{"formula": "Nb₁₂MoO₃₃", "sg": "#1", "xc": "r2SCAN meta-GGA", "elastic modulus c44 [GPa]": 82.7, "elastic modulus c55 [GPa]": 51.9, "elastic modulus c66 [GPa]": 47.5, "elastic modulus c14 [GPa]": -4.8, "elastic modulus c15 [GPa]": 1.1, "elastic modulus c16 [GPa]": 0.4}
{"formula": "Rb₂MoO₃(SeO₃)", "sg": "#62", "xc": "r2SCAN meta-GGA", "elastic modulus c11 [GPa]": 52.9, "elastic modulus c12 [GPa]": 19.4, "elastic modulus c13 [GPa]": 12.8, "elastic modulus c22 [GPa]": 55.4, "elastic modulus c23 [GPa]": 10.6, "elastic modulus c33 [GPa]": 46.2}
{"formula": "ZnAlF5·2H2O", "sg": "Imma", "xc": "r2SCAN meta-GGA", "elastic modulus c44 [GPa]": 41.1, "elastic modulus c55 [GPa]": 43.3, "elastic modulus c66 [GPa]": 45.9}
{"formula": "Bi7O5F11", "sg": "C2", "xc": "r2SCAN meta-GGA", "elastic modulus c44 [GPa]": 24.8, "elastic modulus c55 [GPa]": 37.1, "elastic modulus c66 [GPa]": 24.2, "elastic modulus c15 [GPa]": 6.9, "elastic modulus c25 [GPa]": -0.8, "elastic modulus c35 [GPa]": 0.5}
{"formula": "BeZnGe₂As₄", "sg": "#82", "xc": "r2SCAN meta-GGA", "elastic modulus c16 [GPa]": -0.3}
{"formula": "Sc₂Se", "sg": "#63", "xc": "r2SCAN meta-GGA", "elastic modulus c44 [GPa]": 30.0, "elastic modulus c55 [GPa]": 39.1, "elastic modulus c66 [GPa]": 51.6}
{"formula": "NiRuZnAl", "sg": "#47", "xc": "r2SCAN meta-GGA", "elastic modulus c44 [GPa]": 78.7, "elastic modulus c55 [GPa]": 143, "elastic modulus c66 [GPa]": 134}
{"formula": "TaPd2Te3", "sg": "P21/m", "xc": "r2SCAN+rVV10", "elastic modulus c44 [GPa]": 37.0, "elastic modulus c55 [GPa]": 21.4, "elastic modulus c66 [GPa]": 20.4, "elastic modulus c15 [GPa]": 6.7, "elastic modulus c25 [GPa]": 9.9, "elastic modulus c35 [GPa]": 23.8}
{"formula": "C₂H₃N₃O₄SZn", "sg": "#2", "xc": "r2SCAN+rVV10", "elastic modulus c24 [GPa]": 6.9, "elastic modulus c25 [GPa]": -1.0, "elastic modulus c26 [GPa]": 17.6, "elastic modulus c34 [GPa]": 11.0, "elastic modulus c35 [GPa]": -2.7, "elastic modulus c36 [GPa]": -4.0}
{"formula": "MgSnSb", "sg": "#8", "xc": "r2SCAN+rVV10", "elastic modulus c46 [GPa]": -3.3}
{"formula": "Hf2O(AsO4)2", "sg": "C2/m", "xc": "r2SCAN meta-GGA", "elastic modulus c44 [GPa]": 22.6, "elastic modulus c55 [GPa]": 55.0, "elastic modulus c66 [GPa]": 31.9, "elastic modulus c15 [GPa]": -18.1, "elastic modulus c25 [GPa]": 10.0, "elastic modulus c35 [GPa]": -35.2}
{"formula": "CeAgSn", "sg": "#186", "xc": "r2SCAN meta-GGA", "elastic modulus c11 [GPa]": 134, "elastic modulus c12 [GPa]": 55.8, "elastic modulus c13 [GPa]": 40.6, "elastic modulus c33 [GPa]": 83.5, "elastic modulus c44 [GPa]": 48.0}